Crystal	Space group	System	Method	Remark	Result
AuCuSn2	#164	(10-10) plane strained biaxially by -0.8%	PET-MAD-S 1.6 (machine-learned potential)	-	E_strained − E_unstrained 0.926 meV atom⁻¹; mean in-plane stress σ_∥ (positive = tensile) -0.903 GPa
Na2H2SbCl	#6	under 3 GPa	PBE	-	computed band gap 0.38 eV
w-BN	#186	-	r2SCAN	-	minimum optical phonon frequency ω_min at the Γ point (imaginary modes negative) 485.8 cm-1
scheelite ZrGeO4	-	+0.75% strain applied along the [001] axis	HSE06@PBE	-	computed lowest direct bandgap 6.123 eV
HgPSe2	R-3m	at 0.5 GPa	r2SCAN	-	computed band gap 0.00 eV
BaAl2ZrO6	#155	under 6 GPa	PBE	-	volume 10.9 Å³ per atom
ReNiP	Pnma	-	r2SCAN	-	electronic density of states near the Fermi level (within about 0.4 eV) 0.538 states/eV per atom
ZrNbFe2	#38	-	PET-OMat-S (machine-learned potential)	doubtful: it relaxed to a cell whose proportions differ from the given one's by over 8%; without LO-TO splitting	top zone-centre optical mode 220 cm-1
2H-CuInO2	#194	-3.6% (0001) biaxial strain, out-of-plane dimension fixed	r2SCAN+rVV10	-	E_strained − E_unstrained 32.92 meV atom⁻¹; mean in-plane stress σ_∥ (positive = tensile) -11.67 GPa
ordered CdSn0.5Si0.5N2	#7	lattice parameters set to Zn2SnSiN4 values	PBE	-	⟨d_NN⟩ 1.883 Å; avg. NN distance at the Cd site (4 neighbors) 2.178 Å
LaSi2NbO8	#119	(100) plane strained biaxially by +0.8%	HSE06@PBE	-	computed band gap 4.22 eV
ordered Hf0.5Ti0.5O2	#31	-	optB88-vdW	-	hole effective mass m_h* harmonically averaged over directions 2.058 m_e